Calculated properties

| crystal | space group | method | remark | formation energy per atom [eV atom⁻¹] |
|---|---|---|---|---|
| WGaAlO₆ | P3̄1c, No. 163 | vdW-DF-cx | doubtful: it includes the strain energy of another functional's geometry | -2.43 |